{"compound": "polar orthorhombic Hf0.5Zr0.5O2(111) thin film (space group Pca2_1) with iridium (111) top and bottom electrodes shorted together", "system": "6 cation planes thick, ordered alloy, fcc Ir strained to fit the film, abrupt single-domain model, polarization counted from cubic fluorite, with 1/2 H added for each outermost cation at its top interface, at the bottom electrode", "method": "RPBE on r2SCAN+rVV10 geometries", "remark": "the same calculation in r2SCAN+rVV10 missed its lab check; includes any change in the interface's bonding", "ferroelectric modulation of the electron barrier height (polarisation away from minus towards the electrode) [eV]": -0.17}
{"compound": "shorted metal-ferroelectric-metal structure of Pca2_1 Hf0.5Zr0.5O2(001) with Mo(110) as top and bottom electrodes", "system": "8 cation planes thick, ordered alloy, bcc Mo strained to fit the film, abrupt single-domain model, polarization counted from cubic fluorite, with 1/2 O added for each outermost cation at its top interface, at the top electrode", "method": "TASK on r2SCAN+rVV10 geometries", "remark": "the same calculation in r2SCAN+rVV10 missed its lab check; includes any change in the interface's bonding", "ferroelectric modulation of the electron barrier height (polarisation away from minus towards the electrode) [eV]": -0.19}
{"compound": "w-AlN(0001) parallel-plate capacitor (HfN(110) plates, shorted, V = 0)", "system": "8 cation planes thick, rock-salt HfN strained to fit the film, abrupt single-domain model", "method": "PBEsol on r2SCAN+rVV10 geometries", "remark": "the same calculation in r2SCAN+rVV10 missed its lab check; includes any change in the interface's bonding", "ferroelectric modulation of the electron barrier height (polarisation away from minus towards the electrode) [eV]": 1.00}
{"compound": "shorted capacitor of polar (Pca21) Hf0.5Zr0.5O2 (001) on Ti-ended TiN(111) and under Nb-ended NbN(111)", "system": "8 cation planes thick, ordered alloy, rock-salt TiN and rock-salt NbN strained to fit the film, abrupt single-domain model, polarization counted from cubic fluorite, at the top electrode", "method": "PBEsol with a finer k-mesh on r2SCAN+rVV10 geometries", "remark": "the same calculation in r2SCAN+rVV10 missed its lab check; an electrode reconstructed; a band edge may be pinned at the Fermi level; electrons in the film probably pin an interface's barrier; includes any change in the interface's bonding", "ferroelectric modulation of the electron barrier height (polarisation away from minus towards the electrode) [eV]": 0.53}